Calculated properties

GaF3(01-12) at its sixfold site, reaction Ga(hfac)* + 2 F* → Ga vacancy + GaF2(hfac)(g) at a top Ga atom (originally bonded to 6 F), 2.01 nm² cell by HSE06-D3(BJ)//r2SCAN+rVV10 (remark: not checked against measurements) => desorption energy of the etch product 4.00 eV
a-InGaZnO4 obtained at a quenching rate of 270 K ps⁻¹, Zn atom (neighbours O at 1.96, 1.99, 2.01 and 2.03 Å; H at 1.79 Å; nearest metal Ga at 3.06 Å; 1.79 Å from the defect) at interstitial H (charge 0; as H on metal; nearest metals Zn at 1.8 Å, Ga at 2.3 Å, Zn at 2.4 Å, Ga at 2.5 Å and Ga at 3.3 Å) by HSE06 on r2SCAN geometries (remark: a learned potential made the glass; the structure isn't a minimum in HSE06; the isotropic part lacks core polarization; this form is never the stable one in HSE06) => isotropic ⁶⁷Zn hyperfine coupling -7.7 MHz, principal ⁶⁷Zn hyperfine value (smallest in size) 9.1 MHz, principal ⁶⁷Zn hyperfine value (middle in size) -14.7 MHz, principal ⁶⁷Zn hyperfine value (largest in size) -17.5 MHz
surface obtained by adsorbing 9.3 HCl per nm² on the bare (111) face of bixbyite-structured Y2O3, reaction HCl(g) → HCl(surface, split or whole), 1.94 nm² cell by rev-vdW-DF2//r2SCAN+rVV10 (remark: not checked against measurements; a rebuilt layer, which a real surface needn't reach) => mean reaction energy (from zero up to this coverage) -1.56 eV, mean reaction energy (from 6.2 per nm² up to this coverage) -0.79 eV
tetragonal (P42/nmc) ZrO2 co-doped with 12.5 at.% La and 12.5 at.% Nb (cation basis), stress-free, one quasi-random Zr24La4Nb4O64 cell by r2SCAN+rVV10 (remark: this method missed its lab check; the polar phase is strongly distorted) => energy relative to the polar Pca21 phase -45.2 meV per formula unit
gaseous Ta(NtBu)Br3, name: tribromo(tert-butylimido)tantalum by binary-encounter-Bethe (BEB) theory on Hartree-Fock orbitals with an ωB97M-V threshold (remark: not checked against measurements; Hartree-Fock's electronic state may differ from DFT's) => total electron-impact ionization cross section at 10 eV 0.155 Å², total electron-impact ionization cross section at 12 eV 0.837 Å², total electron-impact ionization cross section at 15 eV 3.92 Å², total electron-impact ionization cross section at 20 eV 10.6 Å², total electron-impact ionization cross section at 30 eV 19.3 Å², total electron-impact ionization cross section at 50 eV 26.1 Å²
zinc-blende GeSi (F-43m), Pt on Si's site by G₀W₀@r2SCAN + r2SCAN relaxation energies (remark: spin-orbit coupling matters here, and is left out; less sure for a partly filled d or f shell; not converged with the cell's size; not checked against measurements) => transition level above valence band (0/-1) 0.83 eV
substitutional magnesium on an titanium site in a-Ti42Si8N50, mean over sites by PBEsol on r2SCAN geometries (remark: not checked against measurements; a learned potential made the glass) => substitution energy (against bulk Mg and bulk Ti) 1.38 eV
Rb–Rb pair (neutral atoms, isolated), lowest electronic state found, relative to the separate atoms by scalar-relativistic ωB97M-V (remark: not checked against measurements) => interaction energy (0.3 Å apart) 8710.3 eV, interaction energy (0.35 Å apart) 5876.2 eV, interaction energy (0.4 Å apart) 4073.6 eV, interaction energy (0.45 Å apart) 2947.5 eV, interaction energy (0.5 Å apart) 2199.2 eV, interaction energy (0.6 Å apart) 1184.2 eV
RuSi (Pm-3m), free-standing 0.21 nm thick (110) film, 1 atomic layer, 300 K, current along [001] by PBEsol on rescaled r2SCAN geometries (remark: not checked against measurements) => ballistic conductance per width (Fermi level shifted by -0.2 eV) 3.54 G₀/nm, ballistic conductance per width (Fermi level shifted by -0.1 eV) 3.73 G₀/nm, ballistic conductance per width (Fermi level shifted by +0.1 eV) 4.24 G₀/nm, ballistic conductance per width (Fermi level shifted by +0.2 eV) 4.22 G₀/nm
CH4 adsorbed on bare GaAs(110), coverage 0.74 per nm², intact by rev-vdW-DF2//r2SCAN+rVV10 (remark: the same calculation in r2SCAN+rVV10 missed its lab check) => adsorption energy (negative if bound) -0.14 eV
non-crystalline In–Ga–Zn oxide with [In]:[Ga]:[Zn] = 2:1:2, O atom (bonded to 2 In and 2 Zn; 3.24 Å from the defect) at an O vacancy holding one H (charge +1; as H on metal; the missing O was bonded to 3 In; nearest metals In at 2.1 Å, In at 2.1 Å, In at 2.6 Å, In at 3.3 Å and Zn at 3.5 Å) by HSE06 on r2SCAN geometries (remark: such values missed their lab check; a learned potential made the glass) => quadrupole coupling C_Q of ¹⁷O 3.59 MHz
Si–C bond cleavage in the SiC or SiCO cluster model Si(CH2SiH3)F2-CH2SiH3 by HF2⁻ in aqueous solution, 3 further explicit waters, etchant at 1 mol/L, associative path by ωB97M-V/C-PCM//B3LYP-D4 (remark: this method missed its lab check) => Gibbs energy barrier at 25 °C (largest rise from the reactants or any minimum reached first) 148.2 kJ/mol, log10 of the Eyring rate per bond in s⁻¹ (25 °C, 1 mol/L of etchant) -13.2